trigonal GaAlNP (space group P3m1) was studied in SevenNet-0 (machine-learned potential) (remark: without LO-TO splitting), where its highest-frequency Γ mode without LO–TO splitting equals 408 cm-1. In the lab, HfO2 (monoclinic, P21/c) shows a highest zone-centre phonon of 774 cm⁻¹ (highest Raman-active mode, Raman spectroscopy). tetragonal HfO₂ (space group P4₂/nmc) was studied in PET-OMAD-S (machine-learned potential) (remark: without LO-TO splitting), where its highest-frequency Γ mode without LO–TO splitting equals 654 cm-1. orthorhombic MgSiAs₂ (space group Pna2₁) was studied in SevenNet-l3i5 (machine-learned potential) (remark: without LO-TO splitting), where its highest-frequency Γ mode without LO–TO splitting equals 360 cm-1. Within DFT-PBEsol, tetragonal ordered CdSe₀.₅S₀.₅ (space group P4̄m2) (+2% uniaxial strain along [100], other dimensions held) (remark: without LO-TO splitting) is found to have a highest-frequency Γ mode without LO–TO splitting of 243 cm-1.